Simulation summary

cubic BAs (F-43m, No. 216) was studied in HSE, where its calculated E_g^dir equals 4.12 eV, its mass per unit volume equals 5.24 g cm⁻³ and its energy relative to the most stable decomposition products equals 14 meV atom⁻¹. Experimentally, it has a smallest direct gap of 4.12 eV (298 K, ellipsometry) and a density of 5.22 g/cm³ (zincblende, 300 K).
Within HSE, Mg2BN2Cl (C2/c) is found to have a calculated E_g^dir of 5.26 eV.
Within HSE, BiGeTe₃ (P-31m, No. 162) is found to have a calculated E_g^dir of 0.83 eV.
Within HSE, ordered In₀.₅Ga₀.₅As₀.₅P₀.₅ (Pmm2, No. 25) is found to have a calculated E_g^dir of 1.15 eV.
Within HSE, Ag₂HgGeTe₂S₂ (C2, No. 5) is found to have a calculated E_g^dir of 0.75 eV and a calculated band gap with SOC of 0.63 eV.
Within HSE, FeSbS (P2₁/c, No. 14) is found to have a calculated E_g^dir of 1.67 eV and a calculated band gap with SOC of 1.29 eV.
Within HSE, BaZn₂Si₂O₇ (Cmcm, No. 63) is found to have a calculated E_g^dir of 5.47 eV.
SrAu₂O₄ (I4₁/a, No. 88) was studied in HSE, where its calculated E_g^dir equals 3.27 eV.